A free-standing 1.02 nm diameter [110] nanowire of Cu (Fm-3m) (18 atoms per repeat) was studied in RPBE on rescaled r²SCAN geometries (remark: this method missed its lab check on elements' work functions), where its work function equals 4.24 eV.
a C5H5 adsorbate layer on CoAl(110) terminated by both Al and Co (0.91 nm² cell) was studied in rev-vdW-DF2, where its work function (1.1 per nm²) equals 4.26 eV, its mean Bader charge per adsorbate (1.1 per nm²) equals -1.02 e, its work function (2.2 per nm²) equals 3.93 eV, its mean Bader charge per adsorbate (2.2 per nm²) equals -1.11 e, its work function (3.3 per nm²) equals 3.82 eV and its mean Bader charge per adsorbate (3.3 per nm²) equals -0.86 e.
epitaxial Pt strained to the in-plane lattice of V(110) (3 monolayers) was studied in r²SCAN+rVV10 (remark: the program warned about an electronic state; the slab's magnetism may be an artefact), where its work function equals 5.85 eV, its shortest distance from the first layer to substrate V equals 2.61 Å, its Bader charge per atom of the first layer equals -0.45 e, its magnitude of the top layer's Hirshfeld spin moment per atom equals 0.00 μB and its top layer's d-band centre relative to the Fermi level equals -2.52 eV.
Within rev-vdW-DF2, the (111) facet of NiSi, Ni/Si-terminated, with adsorbed SiCl (1.16 nm² cell) (remark: the surface itself rearranges; at best metastable in rev-vdW-DF2) is found to have a work function (11.2 per nm²) of 5.41 eV and a mean Bader charge per adsorbate (11.2 per nm²) of 0.06 e.
Within rev-vdW-DF2, CO/t-WSi2(112), Si-terminated surface (1.24 nm² cell) is found to have a work function (0.8 per nm²) of 4.83 eV and a mean Bader charge per adsorbate (0.8 per nm²) of -0.43 e.
A freestanding (10-10) thin film (t = 0.37 nm) of NbSi2 (P6_222) (5 atomic layers, both faces Si-terminated and cut 0.66 Å above the next Si layer) was studied in RPBE on rescaled r²SCAN geometries (remark: this method missed its lab check on elements' work functions), where its work function equals 4.48 eV.
A free-standing 0.76 nm diameter [110] nanowire of TiAl (P4/mmm) (indices of the four-atom cell, 8 atoms per repeat, as Al4Ti4) was studied in r²SCAN (remark: this method missed its lab check on elements' work functions; magnetic here, unlike the bulk, perhaps spuriously), where its work function equals 4.09 eV.
pseudomorphic W on Mo(100) (2 monolayers) was studied in r²SCAN+rVV10 (remark: the slab's magnetism may be an artefact), where its work function equals 4.23 eV, its shortest distance from the first layer to substrate Mo equals 2.76 Å, its Bader charge per atom of the first layer equals 0.06 e, its magnitude of the top layer's Hirshfeld spin moment per atom equals 0.08 μB and its top layer's d-band centre relative to the Fermi level equals 0.24 eV.
an adlayer of PhMe on Mo(110) (1.75 nm² cell) was studied in rev-vdW-DF2 (remark: a forced packing, past saturation), where its work function (2.9 per nm²) equals 3.35 eV and its mean Bader charge per adsorbate (2.9 per nm²) equals -1.01 e.
Br-covered Mo5Si3(110) surface with Si termination (atomic Br adlayer) (1.01 nm² cell) was studied in rev-vdW-DF2, where its work function (5.0 per nm²) equals 5.23 eV, its mean Bader charge per adsorbate (5.0 per nm²) equals -0.49 e, its work function (6.0 per nm²) equals 5.34 eV, its mean Bader charge per adsorbate (6.0 per nm²) equals -0.50 e, its work function (7.0 per nm²) equals 5.27 eV and its mean Bader charge per adsorbate (7.0 per nm²) equals -0.49 e.
A freestanding (100) thin film (t = 2.99 nm) of Al (Fm-3m) (15 atomic layers) was studied in r²SCAN (remark: this method missed its lab check on elements' work functions), where its work function equals 4.35 eV.
Within r²SCAN+rVV10, epitaxial Nb strained to the in-plane lattice of Pt(100) (3 monolayers) is found to have a work function of 4.70 eV, a shortest distance from the first layer to substrate Pt of 2.81 Å, a Bader charge per atom of the first layer of 0.60 e, a magnitude of the top layer's Hirshfeld spin moment per atom of 0.00 μB and a top layer's d-band centre relative to the Fermi level of 0.86 eV.
A suspended 0.92 nm diameter [2-1-10]-oriented nanowire of TaN (P-6m2) (18 atoms per repeat, as Ta9N9) was studied in PBEsol on rescaled r²SCAN geometries (remark: this method missed its lab check on elements' work functions), where its work function equals 4.50 eV.
Within r²SCAN+rVV10, Ir(111), with a quarter layer of O in fcc hollows (2×2), after adsorbing 15.7 Cl per nm² (1.02 nm² cell) (remark: a rebuilt layer, which a real surface needn't reach; this method missed its lab check on level shifts) is found to have a work function of 7.10 eV and a change in work function from the unmodified surface of 1.34 eV.
Within r²SCAN+rVV10, one Re adatom on free-standing graphene containing a V3 triple vacancy (where it lands, in a periodic sheet of 69 atoms) is found to have a work function (on the atom's side) of 4.44 eV.
A freestanding (100) thin film (t = 0.8 nm) of CuAl2 (I4/mcm) (8 atomic layers, both faces Al-terminated and cut 1.09 Å above the next Al layer, with 3.5 F atoms/nm² adsorbed in an ordered layer on the top face) was studied in r²SCAN (remark: this method missed its lab check on elements' work functions), where its work function (mean of the top and bottom faces) equals 5.04 eV.